crystal & case & theory & remark & result \\
\hline
pristine (100) surface of TiN & reaction Mo(CO)6 → Mo(CO)5* + CO* at a full inhibitor layer of CF3COOH (bound by CF3COOH → C2O2F3* + ½ H2; 5.6 per nm²), less one molecule per cell,, 1.78 nm² cell, gas at 10 Pa & transition-state theory on rev-vdW-DF2//r2SCAN+rVV10 & not checked against measurements; from a constrained structure, not a true saddle; the product can fall back, so it assumes a further step that takes 1 s; with estimated vibrations & log10(r$_{net}$ / s⁻¹) per site at 150 °C, competing reactions neglected -24.4; log10(r$_{net}$ / s⁻¹) per site at 250 °C, competing reactions neglected -22.8; log10(r$_{net}$ / s⁻¹) per site at 350 °C, competing reactions neglected -21.7 \\
bare Ru(0001) & reaction C7H18NSi* + H2O → SiMe3(NEt2) + OH* at a full inhibitor layer of (diethylamino)trimethylsilane (bound by SiMe3(NEt2) → SiC7H18N* + ½ H2; 1.9 per nm²), 1.57 nm² cell, gas at 10 Pa & transition-state theory on rev-vdW-DF2//r2SCAN+rVV10 & r2SCAN+rVV10 missed its lab check on layers' densities and losses; includes a rearrangement of the surface & Arrhenius activation energy for reaction from the adsorbed state (250 °C) 0.57 eV; common logarithm of the forward reaction rate coefficient (per second, from the adsorbed state) at 250 °C 6.3 \\
bare amorphous HfO2 & tetrakis(dimethylamido)hafnium adsorbed on a full inhibitor layer of butanethiol (bound by BuSH → C4H9S* + H*; 0.8 per nm²), 1.19 nm² cell & optB88-vdW//r2SCAN+rVV10 & not checked against measurements; one patch of a glass that a learned potential made & molecular adsorption energy (negative if bound) -3.09 eV \\
W(110)-(2×1)-O (0.5 ML, threefold hollow sites) & reaction MoOCl4 → MoOCl3* + Cl*, 1.13 nm² cell & optB88-vdW//r2SCAN+rVV10 & r2SCAN+rVV10 missed its lab check on barriers; a structure isn't fully relaxed & apparent activation energy relative to the separated reactants -2.36 eV \\
Si(100)-(2×1), with one H on each dimer atom & reaction Mo(NtBu)2(NMe2)2 → MoC12H30N4(H)* (in which the surface's Si-H bond parts, with what it took from the surface in brackets; Mo(NtBu)2(NMe2)2 = bis(tert-butylimido)bis(dimethylamido)molybdenum), 2.36 nm² cell & optB88-vdW//r2SCAN+rVV10 & not checked against measurements & ΔE$_{rxn}$ (separated reactants → adsorbed products) -0.61 eV \\
clean Cu(111) & reaction NiCp2 → C10H9Ni* + H* (by C-H scission; NiCp2 = bis(cyclopentadienyl)nickel) at a full inhibitor layer of aniline (bound by aniline → C6H6N* + ½ H2; 5.4 per nm²), 1.48 nm² cell, gas at 10 Pa & transition-state theory on r2SCAN+rVV10 & not checked against measurements; a surface atom is drawn up, over an unknown barrier; from a constrained structure, not a true saddle; its electronic state is in doubt; the final products' energy is unknown; with estimated vibrations & log10(r$_{net}$ / s⁻¹) per site at 150 °C, competing reactions neglected -31.9; log10(r$_{net}$ / s⁻¹) per site at 250 °C, competing reactions neglected -25.8; log10(r$_{net}$ / s⁻¹) per site at 350 °C, competing reactions neglected -21.5 \\
amorphous WO3 with 4.1 OH per nm² (a model of tungsten's native oxide) & reaction O-H* + HfCl4 → O-HfCl3* + HCl at a full inhibitor layer of trimethoxy(propyl)silane (bound by Si(nPr)(OMe)3 + H* → SiC5H13O2* + CH4O; 2.0 per nm²), less one molecule per cell,, 1.46 nm² cell & optB88-vdW//r2SCAN+rVV10 & not checked against measurements; one patch of a glass that a learned potential made; other bonds change too & ΔE$_{rxn}$ (separated reactants → adsorbed products) -0.86 eV; ΔE$_{r}$ for non-interacting reactants going to non-interacting products -0.43 eV \\
Si$_{0.5}$Ge$_{0.5}$(100) with Si-OH and Ge-H on every dimer, zigzagging between the two sides of the row & reaction O-[C3H9Si]* + HfCl4 → O-HfCl3* + [C3H9Si]Cl at a full inhibitor layer of (dimethylamino)trimethylsilane (bound by SiMe3(NMe2) + H* → SiC3H9* + C2H7N; 3.3 per nm²), 1.22 nm² cell, gas at 10 Pa & transition-state theory on optB88-vdW//r2SCAN+rVV10 & not checked against measurements; a higher saddle may lie on the way; one random arrangement of the alloy; with estimated vibrations & log10(r$_{net}$ / s⁻¹) per site at 150 °C, competing reactions neglected -27.5; log10(r$_{net}$ / s⁻¹) per site at 250 °C, competing reactions neglected -22.3; log10(r$_{net}$ / s⁻¹) per site at 350 °C, competing reactions neglected -18.8 \\
a-Al$_{2}$O$_{3}$ with an OH site density of 7.2 sites/nm² & reaction C11H19O2* + H2 → Hthd + H* at a full inhibitor layer of 2,2,6,6-tetramethyl-3,5-heptanedione (enol) (bound by Hthd + OH* → C11H19O2* + H2O; 1.8 per nm²), 1.11 nm² cell & HSE06-D3(BJ)//r2SCAN+rVV10 & r2SCAN+rVV10 missed its lab check on layers' densities and losses; a higher saddle may lie on the way; crowded by its periodic images; one patch of a glass that a learned potential made; the slab has a lower form & activation barrier from the adsorbed state 1.94 eV; apparent activation energy relative to the separated reactants 1.83 eV \\
bare Co(0001) & reaction CoCp2 → Co(C5H5)* + C5H5* (CoCp2 = bis(cyclopentadienyl)cobalt) at a full inhibitor layer of butanethiol (bound by BuSH → C4H9S* + ½ H2; 6.1 per nm²), 1.47 nm² cell, gas at 10 Pa & transition-state theory on r2SCAN+rVV10 & not checked against measurements; a surface atom is drawn up, over an unknown barrier; from a constrained structure, not a true saddle; with estimated vibrations & log10(A / s⁻¹) for the reaction from the adsorbed state at 250 °C 11.2; common logarithm of the forward reaction rate coefficient (per second, from the adsorbed state) at 250 °C -29.6 \\
clean Mo(110) & reaction [C4H7O]* + MoF6 → F* + [C4H7O]MoF5* at a full inhibitor layer of butanal (bound by butanal → C4H7O* + ½ H2; 5.9 per nm²), 1.54 nm² cell & optB88-vdW//r2SCAN+rVV10 & not checked against measurements; other bonds change too & ΔE$_{rxn}$ (separated reactants → adsorbed products) -0.80 eV \\
amorphous SiO$_{2}$ surface with an OH density of 4.1 nm⁻² and chemisorbed O-Mo(PhEt)(PhEt·H)* formed when Mo(PhEt)2 reacts at O-H* with H transferred to one ethylbenzene ligand & reaction Mo(PhEt)(PhEt·H)* + H2 → MoH(PhEt)(PhEt·H)* + H* (with that H on an atom that held the fragment, and then MoC16H22 leaves to the gas), 1.45 nm² cell, gas at 10 Pa & transition-state theory on optB88-vdW//r2SCAN+rVV10 & not checked against measurements; a lower path may exist; an approximate top, which may be no true saddle; one patch of a glass that a learned potential made; the precursor's own reaction is doubtful; the saddle covers only part of the step; the slab has a lower form & Arrhenius activation energy for reaction from the adsorbed state (250 °C) 0.96 eV; common logarithm of the forward reaction rate coefficient (per second, from the adsorbed state) at 250 °C 1.9; log10 of the reverse rate constant in s⁻¹ at 250 °C 6.2; log10 of the reaction probability per impingement at T = 250 °C -12.1 \\
Cu2O(100) with 5.6 bridging OH per nm² (a model of copper's native oxide), carrying the product of O-H* + MoOF4 → O-MoOF3* + HF & H2 adsorbed, 1.43 nm² cell, gas at 10 Pa & transition-state theory on rev-vdW-DF2//r2SCAN+rVV10 & not checked against measurements; the precursor's own reaction is doubtful & log10(equilibrium coverage) of the molecularly adsorbed species at 250 °C, as a fraction of sites and with reactions neglected -7.6 \\